First-principles data

Task: estimate the HISS+SOC result for barium disilicide (BaSi₂) (P6₃mc).
Answer: electronic DOS in a window of about ±0.2 eV centered on the Fermi energy 0.112 states/eV per atom

Q: What does WC give for YTiP2 (R-3m)?
A: The electronic DOS in a window of about ±0.2 eV centered on the Fermi energy is 0.557 states/eV per atom and the mean carrier speed at the Fermi energy is 4.059 10⁵ m/s.

Q: What does optB88-vdW give for Zr2PdSb3 (P-4m2)?
A: The electronic DOS in a window of about ±0.2 eV centered on the Fermi energy is 0.530 states/eV per atom.

Task: estimate the r2SCAN+rVV10 result for AlSc₃Si₂ (Immm) (+2.25% [100]/[010] shear strain).
Answer: electronic DOS in a window of about ±0.2 eV centered on the Fermi energy 0.542 states/eV per atom, strain energy per atom 3.172 meV/atom and shear stress 2.422 GPa

Q: What does v2-sregTM give for Mo₂Rh (Fd-3m)?
A: The electronic DOS in a window of about ±0.2 eV centered on the Fermi energy is 0.638 states/eV per atom.

Q: What does optB88-vdW give for Ag3ZnIn2 (P4/mmm)?
A: The electronic DOS in a window of about ±0.2 eV centered on the Fermi energy is 0.283 states/eV per atom.

Q: What does TASK give for Rh5Cd (P4/mmm) (-1.2% uniaxial strain along [110])?
A: The electronic DOS in a window of about ±0.2 eV centered on the Fermi energy is 1.218 states/eV per atom.

Q: What does hybrid DFT (HSE06) give for MgPdRhY (F-43m)?
A: The electronic DOS in a window of about ±0.2 eV centered on the Fermi energy is 0.405 states/eV per atom and the mean carrier speed at the Fermi energy is 5.353 10⁵ m/s.

Task: estimate the hybrid DFT (HSE06) result for AgCo₃NbNi (R3m) (remark: doubtful: the cells may be in different spin or electronic states, so their differences needn't come from the stated change).
Answer: electronic DOS in a window of about ±0.2 eV centered on the Fermi energy 0.403 states/eV per atom, spin polarisation of the electronic states near the Fermi level -28.06 % and largest atomic spin magnetic moment 2.055 μB

Q: What does hybrid DFT (HSE06) give for FO₄Rb₃ (I4/mmm)?
A: The electronic DOS in a window of about ±0.2 eV centered on the Fermi energy is 1.063 states/eV per atom, the isotropic shear modulus μ (Hill approximation) is 10.03 GPa, the E_Hill is 26.08 GPa, the elastic tensor component C11 is 38.32 GPa, the elastic tensor component C12 is 22.38 GPa and the elastic tensor component C13 is 7.42 GPa.

Task: estimate the DFT-PBEsol result for IPRb₄ (R-3m).
Answer: electronic DOS in a window of about ±0.2 eV centered on the Fermi energy 0.503 states/eV per atom, isotropic shear modulus μ (Hill approximation) 4.53 GPa, E_Hill 11.67 GPa, elastic tensor component C11 16.98 GPa, elastic tensor component C12 7.78 GPa and elastic tensor component C13 5.92 GPa

Task: estimate the PBEsol+SOC result for Co₂NiRu₂ (P2/m) (ε_biax = -2% in the (001) plane).
Answer: electronic DOS in a window of about ±0.2 eV centered on the Fermi energy 1.288 states/eV per atom, largest atomic spin magnetic moment 1.720 μB and maximum on-site orbital magnetic moment (absolute value) 0.079 μB

Task: estimate the DFT (r2SCAN) result for YNiSiN (P4/nmm).
Answer: electronic DOS in a window of about ±0.2 eV centered on the Fermi energy 0.373 states/eV per atom, isotropic shear modulus μ (Hill approximation) 84.51 GPa, E_Hill 216.2 GPa, elastic tensor component C11 224.2 GPa, elastic tensor component C12 114.3 GPa and elastic tensor component C13 120.0 GPa

Task: estimate the DFT-PBEsol result for Mo₂TaW₃ (P4/mmm).
Answer: electronic DOS in a window of about ±0.2 eV centered on the Fermi energy 0.455 states/eV per atom, isotropic shear modulus μ (Hill approximation) 130.6 GPa, E_Hill 340.6 GPa, elastic tensor component C11 494.6 GPa, elastic tensor component C12 198.1 GPa and elastic tensor component C13 182.7 GPa

Q: What does HSEsol give for FeB-type lanthanum monosilicide?
A: The electronic DOS in a window of about ±0.2 eV centered on the Fermi energy is 0.704 states/eV per atom.

Q: What does OFR2 give for MoP (P-6m2)?
A: The electronic DOS in a window of about ±0.2 eV centered on the Fermi energy is 0.396 states/eV per atom, the mean carrier speed at the Fermi energy is 6.082 10⁵ m/s, the Drude plasma energy ħω_p averaged over directions is 5.402 eV, the Drude ħω_p (ab-plane component) is 5.080 eV, the c-axis unscreened plasma energy is 5.995 eV and the product of resistivity and electron mean free path, averaged over directions is 11.37 10⁻¹⁶ Ω m².

Task: estimate the hybrid DFT (HSE06) result for AlCu₄Ni (P4/mmm).
Answer: electronic DOS in a window of about ±0.2 eV centered on the Fermi energy 0.270 states/eV per atom

Q: What does HISS give for AgTe2S (Cm)?
A: The electronic DOS in a window of about ±0.2 eV centered on the Fermi energy is 0.265 states/eV per atom and the mean carrier speed at the Fermi energy is 5.409 10⁵ m/s.

Task: estimate the mBEEF result for tantalum disilicide (TaSi₂) (P4/nmm) (using the TaGe₂ cell parameters).
Answer: electronic DOS in a window of about ±0.2 eV centered on the Fermi energy 0.391 states/eV per atom

Q: What does TASK give for B3AlP2As2 (R3m)?
A: The electronic DOS in a window of about ±0.2 eV centered on the Fermi energy is 0.072 states/eV per atom.

Q: What does OFR2 give for cobalt monosilicide (CoSi) (Pnma) (uniaxial [010] strain of +1%)?
A: The electronic DOS in a window of about ±0.2 eV centered on the Fermi energy is 0.549 states/eV per atom, the strain energy per atom is 0.468 meV/atom and the stress along the uniaxial loading direction (positive for tension) is 1.405 GPa.

Task: estimate the DFT (r2SCAN) result for Al₄Ga₃InLa₂ (Amm2) (uniaxial [001] strain of -0.8%).
Answer: electronic DOS in a window of about ±0.2 eV centered on the Fermi energy 0.496 states/eV per atom, strain energy per atom 0.272 meV/atom and stress along the uniaxial loading direction (positive for tension) -0.549 GPa

Task: estimate the PBEsol+SOC result for Al₂Co₃Cu (P4mm) (ε_biax = +1.5% in the (001) plane).
Answer: electronic DOS in a window of about ±0.2 eV centered on the Fermi energy 0.741 states/eV per atom, largest atomic spin magnetic moment 1.358 μB and maximum on-site orbital magnetic moment (absolute value) 0.049 μB

Task: estimate the hybrid DFT (HSE06) result for B2 cobalt aluminide.
Answer: electronic DOS in a window of about ±0.2 eV centered on the Fermi energy 0.200 states/eV per atom and mean carrier speed at the Fermi energy 3.567 10⁵ m/s

Task: estimate the TPSS result for L10 PtV (uniaxial [001] strain of +2%).
Answer: electronic DOS in a window of about ±0.2 eV centered on the Fermi energy 0.695 states/eV per atom and mean carrier speed at the Fermi energy 4.687 10⁵ m/s

Q: What does mBEEF give for delta-tungsten mononitride (+1.5% [0001]/[1-100] shear strain)?
A: The electronic DOS in a window of about ±0.2 eV centered on the Fermi energy is 0.479 states/eV per atom, the mean carrier speed at the Fermi energy is 7.497 10⁵ m/s, the strain energy per atom is 0.932 meV/atom and the shear stress is 1.881 GPa.

Task: estimate the DFT-PBEsol result for GeTiZr (P-62m).
Answer: electronic DOS in a window of about ±0.2 eV centered on the Fermi energy 0.633 states/eV per atom, isotropic shear modulus μ (Hill approximation) 83.89 GPa, E_Hill 210.1 GPa, elastic tensor component C11 254.8 GPa, elastic tensor component C12 77.05 GPa and elastic tensor component C13 104.3 GPa

Task: estimate the r2SCAN-L result for indium bismuthide (InBi) (P4/nmm) (ε_biax = +2.4% in the (001) plane) (remark: doubtful: the result may have an error that comes from the set-up or the analysis).
Answer: electronic DOS in a window of about ±0.2 eV centered on the Fermi energy 0.474 states/eV per atom and mean carrier speed at the Fermi energy 8.237 10⁵ m/s

Task: estimate the DFT-PBEsol result for Al₂Ga₂N₃P (P3m1) (ε_biax = +0.8% in the (0001) plane).
Answer: electronic DOS in a window of about ±0.2 eV centered on the Fermi energy 0.048 states/eV per atom, strain energy per atom 1.529 meV/atom and avg. in-plane stress (+ = tension) 2.376 GPa

Q: What does DFT-PBEsol give for Ag₃Sn (I4/mmm)?
A: The electronic DOS in a window of about ±0.2 eV centered on the Fermi energy is 0.281 states/eV per atom, the mean carrier speed at the Fermi energy is 9.337 10⁵ m/s, the Drude plasma energy ħω_p averaged over directions is 6.928 eV, the Drude ħω_p (ab-plane component) is 7.253 eV, the c-axis unscreened plasma energy is 6.227 eV and the product of resistivity and electron mean free path, averaged over directions is 11.03 10⁻¹⁶ Ω m².

Task: estimate the DFT-PBEsol result for HfMgZn (I4mm).
Answer: electronic DOS in a window of about ±0.2 eV centered on the Fermi energy 0.601 states/eV per atom, mean carrier speed at the Fermi energy 4.538 10⁵ m/s, isotropic shear modulus μ (Hill approximation) 44.70 GPa, E_Hill 112.5 GPa, elastic tensor component C11 116.5 GPa and elastic tensor component C12 64.32 GPa

Q: What does hybrid DFT (HSE06) give for InTiZr (I4mm)?
A: The electronic DOS in a window of about ±0.2 eV centered on the Fermi energy is 0.481 states/eV per atom and the mean carrier speed at the Fermi energy is 4.424 10⁵ m/s.